Simulation summary

Compound & Case & Functional & Remark & Defect relaxation volume in charge state +1 at E$_F$ = E$_{VBM}$ [Å3] & Defect relaxation volume in charge state +1 at E$_F$ = E$_{CBM}$ [Å3] & ∂E^f/∂ε$_{biax}$, (001) plane, tensile ε > 0, q = +1, E$_F$ = VBM [meV/%] & Rate of change of the formation energy with uniaxial-stress tensile strain along [100], q = +1, Fermi energy at the valence band edge, lowest value over orientations [meV/%] & Upper limit over orientations of the formation energy vs. tensile strain slope, uniaxial stress along [100], charge +1, Fermi energy at the valence band edge [meV/%] \\
\hline
β-Si$_3$N$_4$ & (O$_{\mathrm{N}}$–C$_{\mathrm{Si}}$) defect complex, lowest formation energy configuration for each q & DD-r2SCAN & not checked against measurements & -6.2 & -3.9 & 19 & -58 & 115 \\